DFT results

Formula  System  Method  Smallest bond length between Al of the adsorbate and Ti of the surface [angstrom]  d_min(Al_ads-Al_surf) [angstrom]  Smallest bond length between Cl of the adsorbate and Al of the surface [angstrom]  Maximum Al-Cl bond length within the adsorbate [angstrom]
AlCl3 adsorbed on the N(CH3)2-precovered Al-terminated Al3Ti(110) surface (3.6 N(CH3)2/nm²)  in-plane cell area 1.4 nm²  rev-vdW-DF2  2.73  2.82  2.44  2.42